First-principles data

Compound & Space group & Method & Result \\
\hline
Sr2ZnUS5 & Cmc2_1 & DFT-r2SCAN & energy separation to the next valence band of the same spin 0.00 eV \\
Cs3U2Ge2O11 & P2_1/c & r2SCAN+U & energy separation to the next valence band of the same spin 0.00 eV; energy separation between the spin-up and spin-down valence-band maxima 1.13 eV \\
Na2MgPuS4 & P2/m & DFT-r2SCAN & energy separation to the next valence band of the same spin 0.17 eV \\
NaLi3CrSbO6 & C2 & r2SCAN+U & energy separation to the next valence band of the same spin 0.06 eV \\